DFT results

## triclinic BiPTe₂S₄ (P1), at 2 GPa
PBEsol results
density: 5.289 g cm⁻³
average nearest-neighbor distance ⟨d_NN⟩: 2.320 Å
minimum first-shell distance around Te: 2.446 Å
maximum distance from Te to its first-shell neighbors: 2.799 Å
relative volume change: -10.39 %

## monoclinic Ta₂Se₃ (P2₁/m), +1.5% biaxial strain in the (100) plane
r²SCAN results
density of states within about 0.2 eV of the Fermi energy: 0.406 states/eV per atom
strain energy: 4.109 meV per atom
avg. in-plane stress (+ = tension): 2.094 GPa

## monoclinic C₂H₃AuClN (P2₁/m), at 1 GPa
HSE06+D3(BJ) results
calculated electronic band gap: 4.29 eV

## CuCoSnSe4 (Imma)
r²SCAN results
ΔH_f: -0.36 eV per atom

## rhombohedral SrLu₂HfO₆ (R3̄), +2% biaxial strain in the (0001) plane
HSE06 results
remark: doubtful
directionally averaged hole effective mass (harmonic mean): 1.578 mₑ

## monoclinic Ag₂MgZrSeS₃ (Pm)
PET-MAD-S 1.6 (machine-learned potential) results
remark: without LO-TO splitting
highest-frequency Γ mode without LO–TO splitting: 358 cm⁻¹

## rhombohedral PbSb₂S₄ (R3̄m)
rev-vdW-DF2 results
elastic stiffness c13: 23.12 GPa
elastic stiffness c33: 44.01 GPa
elastic stiffness c44: 26.32 GPa
ν_VRH: 0.238

## tetragonal ScV₂Ga₄ (I4/mmm)
PBEsol results
bulk modulus B_0: 133 GPa

## hexagonal MgNi₂Al (P6₃/mmc)
HSE06 results
density of states within about 0.2 eV of the Fermi energy: 0.389 states/eV per atom
VRH shear modulus G: 46.43 GPa
VRH Young's modulus: 120.8 GPa
ΔE relative to P4/mmm: 123.6 meV per atom
ν_VRH: 0.301
longitudinal sound speed in the polycrystalline material: 5.678 km s⁻¹

## monoclinic Ni₂AgCu₂Al₅ (C2/m), -2.4% biaxial strain in the (010) plane
r²SCAN results
density of states within about 0.2 eV of the Fermi energy: 0.257 states/eV per atom
avg. in-plane stress (+ = tension): -6.899 GPa

## monoclinic K₂In₂S₃Te (C2)
HSE06 results
calculated electronic band gap: 2.80 eV

## trigonal TiAgAl₃ (P3m1), at 20 GPa
r²SCAN results
lattice parameter along the a axis: 4.112 Å
c-axis length: 5.283 Å
density: 5.079 g cm⁻³
average nearest-neighbor distance ⟨d_NN⟩: 2.500 Å
minimum first-shell distance around Al: 2.452 Å
maximum distance from Al to its first-shell neighbors: 2.953 Å

## monoclinic Se₃S₂ (Cc)
M06-2X results
calculated electronic band gap: 4.63 eV

## Fe9Al3O2 (P-3m1)
PBEsol results
net magnetization: 1.11 μ_B/atom

## PdPb3P4 (I-42m)
optB86b-vdW results
calculated electronic band gap: 0.00 eV

## monoclinic Ag₂HgPbS₂Te₂ (C2)
r²SCAN results
average nearest-neighbor distance at the 2-coordinate Pb site: 2.587 Å

## orthorhombic lanthanum lutetium oxide, -3.6% biaxial strain in the (100) plane, other dimensions held
PBEsol results
electron effective mass m*: 1.60 mₑ

## monoclinic C₄H₁₀ (P2₁/c), at 1 GPa
mTASK results
calculated E_g (direct): 12.24 eV

## Sc2FeCo3 (R-3m)
PBEsol results
ΔH_f: -0.36 eV per atom

## cubic UNiCu₄ (F4̄3m)
r²SCAN results
ΔH_f: 0.08 eV per atom

## Sr2YBiO2Te3 (Cm)
HSE06 results
mean first-shell distance ⟨R⟩ for the Y site: 2.032 Å

## monoclinic C₂H₄Sb₄ (Cc)
HSE06+D3 results
remark: doubtful
directionally averaged hole effective mass (harmonic mean): 0.720 mₑ

## BaCdZn2 (R3m)
PET-MAD-S 1.6 (machine-learned potential) results
ΔH_f: -0.22 eV per atom

## orthorhombic B₅NPAs₃ (Imm2)
GFN1-xTB (tight binding) results
frequency of the lowest Γ-point optical mode (negative values denote imaginary frequencies): -228.1 cm⁻¹